Calculated properties

Task: estimate the r2SCAN+rVV10 result for MnIn18Ga17As35Se (Pm, monoclinic).
Answer: enthalpy of formation -0.4 eV atom⁻¹

Task: estimate the r2SCAN+rVV10 result for a (331)-oriented surface of cubic Rb2Se.
Answer: surface energy per unit area 0.3 J/m2

Task: estimate the DFT-r2SCAN result for ZnGa3ON3 (P1, triclinic).
Answer: theoretical density 6.00 g/cm3, formation energy with respect to competing phases 32 meV/atom and cohesion energy 4.27 eV atom⁻¹

Task: estimate the DFT-r2SCAN result for Zn3BeAlAsS4 (C2, monoclinic).
Answer: theoretical density 3.79 g/cm3, formation energy with respect to competing phases 34 meV/atom and cohesion energy 3.57 eV atom⁻¹